Simulation summary

Q: What does r²SCAN give for Ge₇Ru₁₃Ti₈ (space group P1̄)?
A: The mass density is 9.41 g/cm³, the energy relative to competing phases is 48 meV per atom, the cohesion energy is 5.95 eV/atom and the total density of states (TDOS) at EF is 0.22 per eV per atom.

Q: What does RPA on RPBE's orbitals, for r²SCAN's lowest face give for Al₂GaHf (space group I4/mmm)?
A: The γ_RPA is 1.71 J/m2.

Task: estimate the r²SCAN+rVV10 result for KIn3Cl4 (space group R3m).
Answer: mass density 3.99 g/cm³, energy relative to competing phases 66 meV per atom and cohesion energy 3.05 eV/atom

Task: estimate the PBE0 result for δ-LiV2O5 (space group Cmcm).
Answer: theoretical VBM–CBM gap 2.83 eV